First-principles data

DFT (r2SCAN) gives an interstitial H atom in cubic InP (space group No. 216) (charge state -1) a distance from H to In (the 2 nearest In) of 2.18 Å, a distance from H to In (the 3rd nearest In) of 2.52 Å, a distance from H to In (the 4th nearest In) of 2.56 Å, a distance from H to P (the nearest P) of 2.99 Å, a distance from H to P (the 2nd to 5th nearest P) of 3.06 Å and a distance from H to P (the 6th nearest P) of 3.14 Å. hybrid DFT (HSE06) gives H replacing O in bixbyite In₂O₃ (space group No. 206) (charge state +1) a distance from H to In (the nearest In) of 2.06 Å, a distance from H to In (the 2nd nearest In) of 2.18 Å, a distance from H to In (the 3rd nearest In) of 2.43 Å and a distance from H to In (the 4th nearest In) of 2.51 Å.